Compound, Space group, System, Method, Result
BaSrRuO4 (1 0 0), "I4mm, #107", 7.8-Å-thick slab, GGA-PBEsol, mean nearest-neighbour (NN) spacing 2.141 Å; extent of the slab's atomic coordinates along the surface normal 6.339 Å; closest atom–atom distance 1.895 Å
NiPt, C2/m, "(100) surface, 17.4 Å film", GGA-PBE, mean nearest-neighbour (NN) spacing 2.598 Å; extent of the slab's atomic coordinates along the surface normal 15.32 Å; closest atom–atom distance 2.591 Å
SnS (0 1 0), "Pnma, #62", 8.0-Å-thick slab, GGA-PBEsol, mean nearest-neighbour (NN) spacing 2.563 Å; extent of the slab's atomic coordinates along the surface normal 5.920 Å; closest atom–atom distance 2.518 Å
ordered Mg0.2Zn0.8S (11-20), "R3m, #160", 5.7-Å-thick slab, LDA, mean nearest-neighbour (NN) spacing 2.259 Å; extent of the slab's atomic coordinates along the surface normal 4.206 Å; closest atom–atom distance 2.220 Å
BN, Fmm2, "sheet, 2 layers", rev-vdW-DF2, mean nearest-neighbour (NN) spacing 1.450 Å; thickness between the outermost atoms 3.340 Å; average layer-to-layer distance 3.340 Å
ZnSiN2, R-3m, "(11-20) surface, 4.2 Å film", GGA-PBEsol, mean nearest-neighbour (NN) spacing 1.924 Å; extent of the slab's atomic coordinates along the surface normal 2.996 Å; closest atom–atom distance 1.835 Å
CuPt-ordered InGaP2, R3m, "(11-20) surface, 4.0 Å film", r²SCAN, mean nearest-neighbour (NN) spacing 2.341 Å; extent of the slab's atomic coordinates along the surface normal 2.628 Å; closest atom–atom distance 2.281 Å
NiZn, -, "(110)-oriented slab, ≈8 Å thick, Zn → Hg substitution at the outermost Zn sites", GGA-PBE, mean nearest-neighbour (NN) spacing 2.513 Å; thickness between the outermost atoms 7.054 Å; nearest-neighbour distance from a substitution site to the rest of the slab 2.650 Å
Cu2Zn (1 0 0), "C2/m, #12", 7.9-Å-thick slab, GGA-PBE, mean nearest-neighbour (NN) spacing 2.522 Å; extent of the slab's atomic coordinates along the surface normal 6.420 Å; closest atom–atom distance 2.499 Å
Ti2N2ClBr, R3m, "sheet, 3 layers", PBE+D3(BJ), mean nearest-neighbour (NN) spacing 2.227 Å; thickness between the outermost atoms 24.47 Å; average layer-to-layer distance 9.197 Å
delafossite CuInO2, R-3m, "(11-20) surface, 8.3 Å film", GGA-PBEsol, mean nearest-neighbour (NN) spacing 1.896 Å; extent of the slab's atomic coordinates along the surface normal 6.595 Å; closest atom–atom distance 1.805 Å
Ta2VSi6 (0 0 1), "C222, #21", 13.0-Å-thick slab, GGA-PBE, mean nearest-neighbour (NN) spacing 2.547 Å; extent of the slab's atomic coordinates along the surface normal 10.96 Å; closest atom–atom distance 2.512 Å
ordered MnPS1.5Te1.5, "Cm, #8", "2D sheet, 2-layer stack", rev-vdW-DF2, mean nearest-neighbour (NN) spacing 2.317 Å; thickness between the outermost atoms 10.03 Å; average layer-to-layer distance 6.696 Å
TiMoN2 (10-10), "P-3m1, #164", 7.4-Å-thick slab, GGA-PBE, mean nearest-neighbour (NN) spacing 2.081 Å; extent of the slab's atomic coordinates along the surface normal 6.187 Å; closest atom–atom distance 1.991 Å
wolframite-type InTaO4 (0 1 0), -, 11.6-Å-thick slab, GGA-PBEsol, mean nearest-neighbour (NN) spacing 1.954 Å; extent of the slab's atomic coordinates along the surface normal 10.24 Å; closest atom–atom distance 1.885 Å
TiNbO4 (0 1 0), "Pnc2, #30", 7.0-Å-thick slab, GGA-PBEsol, mean nearest-neighbour (NN) spacing 1.861 Å; extent of the slab's atomic coordinates along the surface normal 6.778 Å; closest atom–atom distance 1.804 Å